- GaNi5Se2, two-dimensional crystal: SCAN+rVV10 computed gap between filled and empty levels 0.000 eV
- Cl5Fr2STa [I4mm], Se_Cl (site 1 of 2), 1/20 substitution: HSE computed gap between filled and empty levels 1.504 eV, net spin moment of the cell 1 μB, largest spin moment on one atom 0.525 μB
- Cu2ZnSnS4 [Pmn21], In substituting for Zn, 1 in 4: HSE computed gap between filled and empty levels 0.000 eV
- stannite-type CuInMn2Se4, Mn_i^×, supercell size: 32 atoms: GGA-PBEsol computed gap between filled and empty levels 0.198 eV
- FeSi2 [Cmce], Cu_Fe (site 2 of 2), 1/8 substitution: GGA-PBEsol computed gap between filled and empty levels 0.000 eV
- CuO6Ta2 [P-1]: HSE (remark: not the ground state) computed gap between filled and empty levels 3.495 eV, largest spin moment on one atom 0.779 μB
- ZnSnAsSb [Cc], Pb substituting for Sn, 1 in 8: r²SCAN computed gap between filled and empty levels 0.062 eV
- BaNb2O6Ti2 [Cmmm]: HSE computed gap between filled and empty levels 0.037 eV
- Rb2P3 [Fmmm], neutral P vacancy (site 1 of 2), 30-atom cell: HSE computed gap between filled and empty levels 0.722 eV, net spin moment of the cell 1 μB, largest spin moment on one atom 0.136 μB
- Cd6Hg12I2Te19Zn3 [P1], two widely spaced dopants: MS1 computed gap between filled and empty levels 0.000 eV
- ordered In0.75Al0.25As [P-4m2]: PBEsol+D3(BJ) computed gap between filled and empty levels 0.057 eV
- epsilon-FeSi, Sc_Fe, 1/32 substitution: r²SCAN (remark: doubtful: the moment doesn't fit the electron count, so bands are partly filled on this k-mesh) computed gap between filled and empty levels 0.000 eV
- GeSi4 [I41/a], As substituting for Ge, 1 in 8: HSE computed gap between filled and empty levels 0.000 eV
- kusachiite (Bi2CuO4), Zn_Bi, 1/8 substitution: HSE (remark: not the ground state) computed gap between filled and empty levels 0.000 eV, net spin moment of the cell 3 μB, largest spin moment on one atom 0.705 μB
- Pb7S8Sn [P4/mmm], P_S (site 3 of 4), 1/16 substitution: HSE computed gap between filled and empty levels 0.000 eV
- tetradymite-type Sb2SeTe2: HSE06+D3(BJ) computed gap between filled and empty levels 0.086 eV
- wolframite-type MgMoO4 [P2/c], Ir_Mg, 1/4 substitution: DSH computed gap between filled and empty levels 1.237 eV, net spin moment of the cell 1 μB, largest spin moment on one atom 0.497 μB
- In3Ga5P2Sb6 [Pmm2], S substituting for P (next to 2 Ga and 2 In), 1 in 4: GGA-PBEsol computed gap between filled and empty levels 0.000 eV
- RbTe [Pbam], Sr_Rb, 1/16 substitution: HSE (remark: doubtful: a missing or small moment may come from starting with too little spin, or none) computed gap between filled and empty levels 0.000 eV
- Y3Sc3In2N8 [R-3m], C substituting for N (site 3 of 4), 1 in 24: sX-LDA computed gap between filled and empty levels 0.534 eV, net spin moment of the cell 1 μB, largest spin moment on one atom 0.383 μB
- As6Ga5In2Sb [R3m]: r²SCAN computed gap between filled and empty levels 0.000 eV
- ordered Ta0.5Nb0.5As0.5P0.5 [Pc], Nb_Ta^× (site 2 of 2), supercell size: 32 atoms: HSE computed gap between filled and empty levels 0.000 eV
- SrN6 [Fddd], S substituting for N (3-fold site), 1 in 36: WC computed gap between filled and empty levels 0.970 eV
- MgVO3 [Cmcm], Ta substituting for V, 1 in 6: HSE computed gap between filled and empty levels 1.105 eV, net spin moment of the cell 4 μB, largest spin moment on one atom 1.025 μB